With r²SCAN, we obtain for interstitial H (H_i) in La3Pd2 intermetallic in R-3 a binding energy of one added H atom of 0.94 eV, a volume that one added H atom takes up of 1.3 Å³ and a change of the cell's net moment with one H atom added of 0.00 μB.
With r²SCAN, we obtain for interstitial H (H_i) in LiY6Mg22 intermetallic in R3m a binding energy of one added H atom of 0.98 eV, a volume that one added H atom takes up of -0.1 Å³ and a change of the cell's net moment with one H atom added of 0.00 μB.
With r²SCAN, we obtain for interstitial H (H_i) in Ni9RuCu2 intermetallic in P-3m1 a binding energy of one added H atom of -0.04 eV, a volume that one added H atom takes up of 2.0 Å³, a change of the cell's net moment with one H atom added of -0.73 μB and a net moment lost on adding one H atom of 0.73 μB.
With r²SCAN, we obtain for interstitial H (H_i) in ordered Hf0.2Ti0.8N in P63/mmc a binding energy of one added H atom of -0.58 eV, a volume that one added H atom takes up of 2.8 Å³ and a change of the cell's net moment with one H atom added of 0.00 μB.
With r²SCAN, we obtain for interstitial H (H_i) in Sr2ZrSiO6 in Fm-3m a binding energy of one added H atom of -3.41 eV, a volume that one added H atom takes up of 4.1 Å³ and a change of the cell's net moment with one H atom added of 1 μB.
With r2SCAN+rVV10, we obtain for interstitial H (H_i) in K2YBiTe4 (potassium yttrium bismuth telluride) in P2/m a binding energy of one added H atom of -1.57 eV, a volume that one added H atom takes up of 15.2 Å³ and a change of the cell's net moment with one H atom added of 1 μB.
Calculations on interstitial H (H_i) in Hf5MoN6 (hafnium molybdenum nitride) in C2/m with r²SCAN yield a binding energy of one added H atom of -1.10 eV, a volume that one added H atom takes up of 4.2 Å³ and a change of the cell's net moment with one H atom added of 0.00 μB.
With r²SCAN, we obtain for interstitial H (H_i) in NbW2C3 (niobium tungsten carbide) in P-62m a binding energy of one added H atom of -0.05 eV, a volume that one added H atom takes up of 2.2 Å³ and a change of the cell's net moment with one H atom added of 0.00 μB.
Calculations on interstitial H (H_i) in Fe2MnGa intermetallic in P21/m with r²SCAN yield a binding energy of one added H atom of 0.02 eV, a volume that one added H atom takes up of 2.9 Å³, a change of the cell's net moment with one H atom added of 0.19 μB and a net moment lost on adding one H atom of -0.19 μB.
Calculations on interstitial H in CaMgCd2Te4 in I-4 with r²SCAN yield a binding energy of one added H atom of -1.73 eV, a volume that one added H atom takes up of 1.9 Å³ and a change of the cell's net moment with one H atom added of 1 μB.
With r²SCAN, we obtain for interstitial H (H_i) in Ca6Ni16Si7 (calcium nickel silicide) in R3m a binding energy of one added H atom of 0.39 eV, a volume that one added H atom takes up of 2.6 Å³ and a change of the cell's net moment with one H atom added of 0.00 μB.
With r²SCAN, we obtain for interstitial H (H_i) in Ca3Pd15Bi2 intermetallic in P63/mmc a binding energy of one added H atom of 0.79 eV and a volume that one added H atom takes up of 2.9 Å³.
With r²SCAN, we obtain for interstitial H (H_i) in Ti2VN3 (titanium vanadium nitride) in Immm a binding energy of one added H atom of -2.21 eV, a volume that one added H atom takes up of 4.2 Å³ and a change of the cell's net moment with one H atom added of 0.56 μB.
With r²SCAN, we obtain for interstitial H (H_i) in Pd2B (palladium boride) in Pnnm a binding energy of one added H atom of -0.61 eV, a volume that one added H atom takes up of 3.4 Å³ and a change of the cell's net moment with one H atom added of 0.00 μB.
Calculations on interstitial H (H_i) in HfSiO4 in I41/amd with r²SCAN yield a binding energy of one added H atom of -3.30 eV, a volume that one added H atom takes up of 2.2 Å³ and a change of the cell's net moment with one H atom added of 1 μB.
With r2SCAN+rVV10, we obtain for interstitial H in MgAl2GeAs4 in I-4 a binding energy of one added H atom of -1.37 eV, a volume that one added H atom takes up of 12.9 Å³ and a change of the cell's net moment with one H atom added of 0.00 μB.
With r²SCAN, we obtain for interstitial H (H_i) in LiAuIn3Pb intermetallic in Cmcm a binding energy of one added H atom of -0.69 eV, a volume that one added H atom takes up of 5.3 Å³ and a change of the cell's net moment with one H atom added of 0.00 μB.
With r²SCAN, we obtain for interstitial H (H_i) in Sc3V11C12 (scandium vanadium carbide) in R-3 a binding energy of one added H atom of 1.30 eV, a volume that one added H atom takes up of 0.6 Å³ and a change of the cell's net moment with one H atom added of 0.00 μB.
Calculations on interstitial H in Co2NiBe3 in P-3m1 with r²SCAN yield a binding energy of one added H atom of -0.28 eV, a volume that one added H atom takes up of 2.5 Å³ and a change of the cell's net moment with one H atom added of 0.09 μB.
Calculations on interstitial H (H_i) in Fe2CoSi3 (iron cobalt silicide) in Cmmm with r²SCAN yield a binding energy of one added H atom of -1.57 eV, a volume that one added H atom takes up of 4.5 Å³ and a change of the cell's net moment with one H atom added of 0.00 μB.
With r²SCAN, we obtain for interstitial H (H_i) in TiTaC2 (titanium tantalum carbide) in P63/mmc (remark: in a cell of 24 atoms) a binding energy of one added H atom of -0.68 eV and a volume that one added H atom takes up of 2.4 Å³.
Calculations on interstitial H (H_i) in Co3Ni3GeP2 in P-62m with LDA yield a binding energy of one added H atom of 0.08 eV, a volume that one added H atom takes up of 3.3 Å³ and a change of the cell's net moment with one H atom added of 0.00 μB.
Calculations on interstitial H (H_i) in Al7C3N3 in P63mc with r²SCAN yield a binding energy of one added H atom of -0.25 eV, a volume that one added H atom takes up of 0.8 Å³ and a change of the cell's net moment with one H atom added of 0.00 μB.
With r²SCAN, we obtain for interstitial H (H_i) in Y9Mg17 intermetallic in Cmmm (remark: in a cell of 26 atoms) a binding energy of one added H atom of 1.23 eV and a volume that one added H atom takes up of 1.4 Å³.
Calculations on interstitial H (H_i) in Sc3SbTe3 in Pm-3m with r2SCAN+rVV10 yield a binding energy of one added H atom of -0.41 eV, a volume that one added H atom takes up of 4.3 Å³ and a change of the cell's net moment with one H atom added of 0.00 μB.
Calculations on interstitial H in MgNiGa2 in Cmcm with r²SCAN yield a binding energy of one added H atom of -0.29 eV, a volume that one added H atom takes up of 2.5 Å³ and a change of the cell's net moment with one H atom added of 0.00 μB.
Calculations on interstitial H (H_i) in LiLuTe2 (lithium lutetium telluride) in P-3m1 with r²SCAN yield a binding energy of one added H atom of -1.56 eV, a volume that one added H atom takes up of -5.3 Å³ and a change of the cell's net moment with one H atom added of 0.00 μB.
With r²SCAN, we obtain for interstitial H in Nb6BiTe in Pm-3 (remark: in a cell of 8 atoms) a binding energy of one added H atom of 0.04 eV and a volume that one added H atom takes up of 3.3 Å³.
Calculations on interstitial H (H_i) in Pb7InTe8 (lead indium telluride) in Fm-3m with r2SCAN+rVV10 yield a binding energy of one added H atom of -0.49 eV, a volume that one added H atom takes up of 18.2 Å³ and a change of the cell's net moment with one H atom added of 0.00 μB.
Calculations on interstitial H (H_i) in Mg5InSb4 (magnesium indium antimonide) in Cm with r²SCAN (remark: in a cell of 30 atoms) yield a binding energy of one added H atom of -0.69 eV and a volume that one added H atom takes up of 41.1 Å³.
With r²SCAN, we obtain for interstitial H in Nb2Mo2C3 in C2/m a binding energy of one added H atom of 0.01 eV, a volume that one added H atom takes up of 0.7 Å³ and a change of the cell's net moment with one H atom added of 0.00 μB.
Calculations on interstitial H in AlSi2P in R3m with r2SCAN+rVV10 (remark: may include the filling of a band) yield a binding energy of one added H atom of -1.24 eV.